Simulation summary

Task: estimate the r²SCAN+rVV10 result for triclinic TlMoOI₄ [No. 1] (remark: not the ground state).
Answer: largest single-site spin moment (m_max) 0.472 μB

Task: estimate the DFT-r2SCAN result for trigonal PbSnLa₂Cs₂F₁₂ [No. 143].
Answer: computed band gap E_g 4.71 eV